Calculated properties

Within HSE12, a Cl-on-S substitution (ClS) (site 2 of 2) in a sheet of NiCuS4 (on 1 of 24 sublattice sites) is found to have a D(E) averaged from about 0.4 eV below to about 0.4 eV above E_F of 0.225 states/eV per atom.
Within rVV10, a sheet of Mo3S2SeTe3 [Cm] (1 layer) (remark: doubtful) is found to have an ionization potential of 5.52 eV.
A (001)-oriented surface of β-NaBH4 [P4_2/nmc, no. 137] (11.6 Å thick film) was studied in vdW-DF-C09, where its ionization potential equals 6.87 eV.
A neutral N monovacancy (v_N) (site 4 of 5) in trigonal TaNb3VN5 [P3m1, no. 156] (40-site supercell) was studied in r²SCAN, where its mean radial displacement of the defect's first coordination shell (positive outward) equals 0.014 Å and its maximum host-atom displacement equals 0.025 Å.
A Rh-on-Ir substitution (RhIr) in rhombohedral Sr4IrO6 [R-3c, no. 167] (on 1 of 4 sublattice sites) was studied in LDA, where its total magnetic moment per cell equals 3.985 μ_B and its largest single-site spin moment (m_max) equals 0.694 μ_B.
Within HSE, a (100) film of Ir2CoZn (about 9 Å thick) is found to have a D(E) averaged from about 0.2 eV below to about 0.2 eV above E_F of 0.423 states/eV per atom, an electron spin polarization in an energy window around E_F of 22.20 % and a largest single-site spin moment (m_max) of 2.243 μ_B.
TiIrSi [Pnma] was studied in rSCAN, where its D(E) averaged from about 0.4 eV below to about 0.4 eV above E_F equals 0.600 states/eV per atom.
A (100)-oriented surface of tetragonal Ti2Ni [I4/mcm, no. 140] (11.9 Å thick film) was studied in GGA-PBEsol, where its surface energy σ equals 2.27 J/m².